DFT-LDA run on orthorhombic Ti3Ru(012) slab in Immm finished: γ_surf = 2.55 J m-2
r2SCAN+U run on triclinic Ba7SrCr8F40 in P1 finished: calculated band gap including spin-orbit coupling = 3.98 eV
r²SCAN run on rock-salt NbC in Fm-3m, (100) surface finished: γ_surf = 1.54 J m-2; vs experiment: NbC (Fm-3m): mean surface energy 2.35 J/m²
HSE run on triclinic Zr7O11N2 in P1 finished: mean atomic volume = 11.6 Å³/atom
r2SCAN+rVV10 run on monoclinic Ag4SnSe5 in P2_1/c finished: net magnetic moment μ = 0.00 μB per atom
derived from HSE06, and from the study of self-trapping (r2SCAN+rVV10, with the carrier's self-interaction removed), with any spin-orbit correction run on α-Bi2O2(SeO3) in Aem2 finished: calculated Eg (incl. any SOC shift) − STH level depth = 2.53 eV
r2SCAN+rVV10 run on tetragonal Ba4Bi2O in I4mm finished: mean atomic volume = 37.1 Å³/atom
r²SCAN run on Nb3Te2 in I4/mmm finished: bulk elastic modulus = 50 GPa